Simulation summary

Crystal, Space group, System, observed, Method, Result
trigonal Ca2Na, "P-3m1, #164", -, -, r2SCAN, spin polarization P of the electric current (P < 0 for minority spin) -17 %; smallest principal value of the plasma frequency tensor 2.71 eV; maximum plasma frequency over all directions 4.22 eV; ρλ 23.9 10⁻¹⁶ Ω m²; best-axis ρλ product 16.1 10⁻¹⁶ Ω m²; resistivity scaling figure of merit ρ0 × λ (worst axis) 31.6 10⁻¹⁶ Ω m²
rhombohedral Si4BC4P, "R3m, #160", -, -, r²SCAN+rVV10, modulus of rigidity 196 GPa; elastic modulus 450 GPa
tetragonal BaSr2O4, "I4/mmm, #139", -, -, HSE06, calculated Eg^dir 3.47 eV; theoretical density 5.20 g/cm^3; signed distance to the hull of all other phases (positive above) 49 meV/atom
wurtzite carborundum, -, temperature: 300, SiC (phase not stated): thermal conductivity = 4.9 W/(cm K) (substrate), Boltzmann equation in the hybrid HSE06, "average κL at 300 K (HSE06, BTE) 529.95 W/(m·K); smallest principal value of the HSE06 BTE lattice thermal conductivity tensor at 300 K 481.74 W/(m·K); anisotropy factor κ_lat(max)/κ_lat(min) at T = 300 K from the BTE with the HSE06 hybrid functional 1.15; average fractional linewidth Γ/ω at T = 300 K from the HSE06 phonon BTE 0.13 %; relative coherence contribution to the lattice thermal conductivity at 300 K (BTE, HSE06) 0.01 %"
TlRh5S8, P-1, "temperature: 600, bands: hse06, carriers: holes, doping: 19", -, perturbation theory (r²SCAN), ε∞ (AMSET input) 17.4
KTeO3, I4, gap: G0W0, -, the Bethe-Salpeter equation (on r²SCAN's bands), BSE binding energy of the lowest singlet exciton 0.493 eV; energy of the first bright exciton relative to the lowest singlet 0.000 meV; energy of the first non-dark singlet exciton relative to the lowest singlet 0.000 meV; total oscillator strength per unit volume of the lowest-energy bright exciton 3.91 per nm³; lowest bright exciton oscillator strength for optimally polarised light 5.9 per nm³; singlet–triplet exchange splitting of the lowest exciton 122.3 meV
tetragonal YTe2(110) surface, "P4/nmm, #129", -, -, r²SCAN+rVV10, electron work function 4.37 eV
rhombohedral SnGeO3, "R-3, #148", -, -, "HSE06, with r²SCAN's spin-orbit correction", calculated bandgap of the photodiode absorber 2.59 eV